DFT results

Crystal & Space group & Case & Functional & Remark & Result \\
\hline
WMo2 & Fmmm & (001) surface, 20.2 Å film & LDA (VWN) & doubtful: it includes the strain energy of another functional's geometry & γ$_{surf}$ 3.32 J/m^2 \\
PtSnSe$_{4}$ & #164 & In-on-Sn substitution (InSn), site fraction 1/4 & LDA & - & DOS near E$_{F}$ (about ±0.4 eV) 0.212 states/eV per atom \\
Cd$_{2}$STe & #160 & neutral H in an interstitial position (H$_{\mathrm{i}}$), 28-atom cell, chemical potentials of the pure elements & SevenNet-l3i5 (machine-learned potential) & - & ΔE$_{f}$ 0.53 eV \\
Al$_{3}$GaAs$_{4}$ & #38 & - & GFN1-xTB (tight binding) & - & atomic volume 22.2 A^3/atom \\
AlGa$_{5}$As$_{6}$ & #146 & neutral As vacancy (VAs) (site 4 of 4), calculated in a cell of 48 atoms & r2SCAN & doubtful & net spin magnetic moment per cell 0.250 μ_B; highest spin magnetic moment among all atomic sites 0.019 μ_B \\
In$_{4}$Ni$_{8}$ReMn$_{3}$ & #221 & - & SevenNet-l3i5 (machine-learned potential) & - & shear modulus (VRH average) 24.41 GPa; VRH-averaged elastic modulus E 69.28 GPa; highest Γ-point phonon frequency of the simulation cell 216.2 cm^-1; formation energy referenced to the Fm$\bar{3}$m phases of MnNi$_{2}$In and ReNi$_{2}$In 28.28 meV atom⁻¹; Voigt-Reuss-Hill Poisson ratio ν$_{VRH}$ 0.419 \\
Hf$_{3}$SSe$_{5}$ & #8 & - & rev-vdW-DF2 & doubtful: it includes the strain energy of another functional's geometry & formation energy per atom -1.48 eV/atom \\
(010) NbTa$_{2}$HfO$_{8}$ surface & #44 & 10.5 Å thin film & PBE & - & DOS near E$_{F}$ (about ±0.2 eV) 0.394 states/eV per atom \\
Ni$_{2}$YSi$_{2}$ & #139 & neutral Y vacancy (VY), calculated in a cell of 25 atoms & PBEsol & - & average outward movement of the atoms coordinating the defect site -0.005 Å; maximum host-atom displacement 0.041 Å \\
MoSeTe & #186 & - & PET-OMAD-S+D3(BJ) (machine-learned potential) & - & shear modulus (VRH average) 47.17 GPa; VRH-averaged elastic modulus E 119.3 GPa; elastic modulus C$_{11}$ 181.8 GPa; elastic modulus C$_{12}$ 45.54 GPa; elastic modulus C$_{13}$ 41.19 GPa; elastic modulus C$_{33}$ 145.7 GPa \\
Ag$_{3}$Pt & #221 & neutral Ag vacancy (VAg), calculated in a cell of 32 atoms & PBEsol & - & DOS near E$_{F}$ (about ±0.4 eV) 0.348 states/eV per atom \\
Ga$_{3}$InAl$_{2}$Sb$_{6}$ & #8 & - & PET-MAD-S 1.6+D3(BJ) (machine-learned potential) & - & K$_{0}$ 50 GPa \\